First-principles data

We ran r²SCAN on titanium at the coincidence-lattice interface between the (001) faces of Mo and TiN (area per solute 0.79 nm², supercell with 8:9 surface cells, rotation angle 45°, in-plane strains in TiN of -0.7% and -0.7%) (remark: not checked against measurements; an idealized interface, with no sites tried inside the TiN) and found that its E_seg,FS (solute, bulk Mo substitutional site to Mo fracture surface, negative if bound) is -0.31 eV.

We ran r²SCAN on Ag at the Σ3 (110) twist grain boundary in bcc Mo (one solute atom per 0.84 nm²) (remark: not checked against measurements) and found that its solute segregation energy at the as-cleaved fracture surface, no redistribution to more stable sites, relative to a substitutional site in bulk Mo (negative means attraction to the surface) is -1.64 eV.